First-principles data

Lu on Hf's site in monoclinic HfO2 [P21/c] (charge 0, spin 1/2, about C1 symmetry, nucleus: O with 3 Hf at 2.04 to 2.16 Å, 2.71 Å from the atom with the most spin) was studied in r2SCAN on HSE06 geometries (remark: a lower, rearranged state exists), where its ¹⁷O quadrupole coupling constant equals -1.59 MHz and its Voronoi atomic spin population ρ equals 0.092 electrons.

Within r2SCAN on HSE06 geometries, Pd on Zn's site in wurtzite ZnO [P63mc] (charge +2, spin 1, about C3v symmetry, nucleus: O with 1 Pd at 2.01 Å and 3 Zn at 2.05 Å, 2.01 Å from the atom with the most spin) is found to have a ¹⁷O quadrupole coupling constant of -5.37 MHz and a Voronoi atomic spin population ρ of 0.006 electrons.

Within r2SCAN on HSE06 geometries, an iron dopant on a hafnium site in hafnon (HfSiO4) (charge -2, spin 2, about D2d symmetry, nucleus: O with 1 Si at 1.60 Å, 1 Hf at 2.15 Å and 1 Fe at 2.16 Å, 2.16 Å from the atom with the most spin, mean of 4 alike) (remark: the sign means little, as η is near 1) is found to have a ¹⁷O quadrupole coupling constant of -2.55 MHz.

Within r2SCAN on HSE06 geometries, a pair made of a carbon dopant on an oxygen site and a hafnium dopant on a zirconium site in baddeleyite (ZrO2) (charge -1, spin 1/2, on the O site with 4 Zr at a mean 2.21 Å, about C1 symmetry, nucleus: O with 1 Hf at 2.15 Å and 3 Zr at 2.19 to 2.26 Å, 2.69 Å from the atom with the most spin) (remark: this charge is never the stable one) is found to have a ¹⁷O quadrupole coupling constant of -0.64 MHz and a Voronoi atomic spin population ρ of 0.033 electrons.

A technetium dopant on a titanium site in rutile TiO2 [P42/mnm] (charge -2, spin 3/2, about Cs symmetry, nucleus: O with 3 Ti at 1.87 to 2.03 Å, 4.58 Å from the atom with the most spin) was studied in PBEsol on HSE06 geometries (remark: this charge is never the stable one; the sign means little, as η is near 1), where its ¹⁷O quadrupole coupling constant equals 0.87 MHz.

A pair made of an aluminum dopant on an yttrium site and a zirconium dopant on an yttrium site in cubic Y2O3 (charge 0, spin 1/2, on the Y site with 6 O at a mean 2.28 Å and the Y site with 6 O at a mean 2.28 Å, about C1 symmetry, nucleus: O with 1 Al at 1.83 Å and 3 Y at 2.40 to 2.46 Å, 2.42 Å from the atom with the most spin) was studied in r2SCAN on HSE06 geometries, where its ¹⁷O quadrupole coupling constant equals -2.18 MHz and its Voronoi atomic spin population ρ equals 0.045 electrons.

Within r2SCAN on HSE06 geometries, F on O's site next to Sc on Mg's site in MgO [Fm-3m] (charge +1, spin 1/2, about C2v symmetry, nucleus: O with 5 Mg at 2.04 to 2.12 Å and 1 Sc at 2.16 Å, 2.16 Å from the atom with the most spin) is found to have a ¹⁷O quadrupole coupling constant of -0.72 MHz and a Voronoi atomic spin population ρ of 0.040 electrons.

A scandium dopant on a silicon site in sinoite (Si2N2O) (charge 0, spin 1/2, about C1 symmetry, nucleus: O with 2 Si at 1.61 to 1.64 Å, 2.64 Å from the atom with the most spin) was studied in r2SCAN on HSE06 geometries, where its ¹⁷O quadrupole coupling constant equals -4.87 MHz and its Voronoi atomic spin population ρ equals 0.028 electrons.

Interstitial silver in α-Al2O3 [R-3c] (charge +2, spin 1/2, about Ci symmetry, nucleus: O with 4 Al at 1.84 to 1.98 Å, 4.63 Å from the atom with the most spin, mean of 2 alike) was studied in r2SCAN on HSE06 geometries, where its ¹⁷O quadrupole coupling constant equals 2.22 MHz and its Voronoi atomic spin population ρ equals 0.007 electrons.

Mg on Ga's site next to S on O's site in beta-Ga2O3 [C2/m] (charge 0, spin 1/2, on the O site with 3 Ga at a mean 1.91 Å and the Ga site with 6 O at a mean 2.00 Å, about C1 symmetry, nucleus: O with 3 Ga at 1.86 to 2.03 Å and 1 Mg at 2.14 Å, 2.98 Å from the atom with the most spin) was studied in DD-PBE0 on HSE06 geometries (remark: this charge is never the stable one; the sign means little, as η is near 1), where its ¹⁷O quadrupole coupling constant equals 3.14 MHz.

A pair made of an aluminum dopant on a zirconium site and a tungsten dopant on a hafnium site in ordered Hf0.5Zr0.5O2 [Pc] (polar orthorhombic phase, Hf and Zr in alternate (001) planes, charge +2, spin 1/2, about C1 symmetry, nucleus: O with 1 Al at 1.99 Å, 1 Zr at 2.06 Å and 1 Hf at 2.16 Å, 2.35 Å from the atom with the most spin) was studied in r2SCAN on HSE06 geometries, where its ¹⁷O quadrupole coupling constant equals -2.69 MHz and its Voronoi atomic spin population ρ equals 0.216 electrons.

Al on Ge's site next to Al on Ge's site in rutile GeO2 [P42/mnm] (charge 0, spin 1, about Cs symmetry, nucleus: O with 3 Ge at 1.89 to 1.90 Å, 4.84 Å from the atom with the most spin, mean of 2 alike) was studied in r2SCAN on HSE06 geometries, where its ¹⁷O quadrupole coupling constant equals 7.13 MHz and its Voronoi atomic spin population ρ equals 0.037 electrons.

Zn on Sn's site in rutile SnO2 [P42/mnm] (charge -1, spin 1/2, about Cs symmetry, nucleus: O with 2 Sn at 2.13 to 2.16 Å and 1 Zn at 2.28 Å, with the most spin) was studied in r2SCAN on HSE06 geometries, where its ¹⁷O quadrupole coupling constant equals -10.6 MHz and its Voronoi atomic spin population ρ equals 0.765 electrons.

Within DD-PBE0 on HSE06 geometries, interstitial hydrogen in zircon-type ZrSiO4 (charge 0, spin 1/2, about C1 symmetry, nucleus: O with 1 Si at 1.61 Å and 2 Zr at 2.21 to 2.22 Å, 2.22 Å from the atom with the most spin) (remark: this charge is never the stable one; the sign means little, as η is near 1) is found to have a ¹⁷O quadrupole coupling constant of -2.70 MHz.

A pair made of an aluminum dopant on a silicon site and interstitial sodium in α-quartz SiO2 [P3221] (charge +1, spin 1/2, about C1 symmetry, nucleus: O with 2 Si at 1.60 to 1.63 Å, 2.57 Å from the atom with the most spin) was studied in r2SCAN on HSE06 geometries (remark: HSE06, which gave the structure, may spread the hole too far), where its ¹⁷O quadrupole coupling constant equals -4.65 MHz and its Voronoi atomic spin population ρ equals 0.077 electrons.

Within r2SCAN on HSE06 geometries, a chromium dopant on a lanthanum site in hexagonal La2O3 (charge -1, spin 2, about C1 symmetry, nucleus: O with 3 La at 2.27 to 2.34 Å, 3.29 Å from the atom with the most spin) is found to have a ¹⁷O quadrupole coupling constant of 1.10 MHz and a Voronoi atomic spin population ρ of 0.015 electrons.